{"compound": "trigonal Ru2Ga2Ge", "space_group": "P-3m1, No. 164", "system": "on the lattice of Co2Ga2Ge", "method": "DFT-LDA", "calculated band gap [eV]": 0.00}
{"compound": "rhombohedral As8Te3", "space_group": "R-3m, No. 166", "system": "at 0.5 GPa", "method": "v2-sregTM", "calculated band gap [eV]": 0.00}
{"compound": "rhombohedral Sc2Ru3Co", "space_group": "R-3m, No. 166", "system": "+2% uniaxial strain along [0001]", "method": "WC", "calculated band gap [eV]": 0.00}
{"compound": "monoclinic ordered Mg0.25Zn0.75Se", "space_group": "Cm, No. 8", "method": "r²SCAN", "calculated band gap [eV]": 2.10}